Computed values

r2SCAN meta-GGA gives an O atom (bonded to 1 In, 1 Ga and 1 Zn; 2.70 Å from the defect) (the higher in coupling of 2 such) at an O vacancy holding one H (charge -1; as H on metal; the missing O was bonded to 1 In and 2 Ga; nearest metals Ga at 1.6 Å, Ga at 1.8 Å, In at 2.3 Å, Zn at 3.2 Å and Zn at 3.2 Å) in low-density amorphous structure of InGaZnO4 at 4.75 grams per cubic centimetre (remark: such values missed their lab check; a learned potential made the glass; metals trap two of the electrons, and in HSE06 such forms are almost never as stable as charge +1) a NQCC C_Q for ¹⁷O of 5.27 MHz and a quadrupolar asymmetry parameter ηQ of 0.03.

r2SCAN+rVV10//rev-vdW-DF2 gives CH3* on Co/Si-terminated CoSi(100) (1.17 nm² cell) (remark: not checked against measurements; the surface itself rearranges; the slab's lower magnetic state isn't used) an adsorption energy per adsorbate averaged over the adlayer, 11.1 per square nanometre, negative if bound of -1.49 eV and an adsorption energy per adsorbate averaged over the adlayer, 11.9 per square nanometre, negative if bound of -1.32 eV.

r2SCAN on r2SCAN+rVV10 geometries predicts that a Cl atom (in Cl2MoO; bonded to Mo; accepting an H bond from O) of the adsorbed product of the step O-MoOCl3* + H → O-MoOCl2* + HCl (earlier: MoOCl4 binds at O-H and loses Cl as HCl) on α-cristobalite SiO2(101) with 4.9 single silanols per nm² (coverage 0.61 per nm²) (remark: the product may have lower forms) has a ground-state Bader charge of Cl of -0.54 e, a Q_Bader of Cl (final state, incl. core-hole charge) of 0.09 e and a gain in QTAIM electron population of the adsorbate due to the core hole (exaggerates the charge transfer) of 0.19.

PBEsol ΔSCF on r2SCAN+rVV10 geometries predicts that a Cl atom (bonded to Hf, and to Cu of the surface) of intact adsorbed HfCp2Cl2 on bare Cu(111) (coverage 1.14 per nm²) (remark: not checked against measurements) has a core-level Cl 2p3/2 binding-energy shift (relative to Cl bonded to Hf in gaseous HfCp2Cl2, after adding the adsorbate-free surface's work function) of -0.48 eV.